Simulation summary

1. AlSb model cluster Al(OH)<sub>2</sub>(H<sub>2</sub>O)-SbH<sub>2</sub> at the third transition state of its aluminum–antimony bond cleavage by HCl in aqueous medium, 3 further explicit waters, etchant at 1 mol/L, its parts already together, a path on which the metal first binds the new group; at this point: H transfer: B3LYP-D4/C-PCM Al–Sb(leaving group) distance 4.351 Å, magnitude of the imaginary frequency ν‡ 1229 1/cm
2. the third transition state in the aqueous oxidation of the Al-Sb bond of Al(OH)2(H2O)-SbH2 (a cluster model of AlSb) by H2O2, 3 further explicit waters, etchant at 1 mol/L, multistep oxidation; at this point: Sb-O forms, Al-Sb breaks, O-O breaks and H transfer: B3LYP-D4/C-PCM Al–Sb(leaving group) distance 2.829 Å, magnitude of the imaginary frequency ν‡ 452 1/cm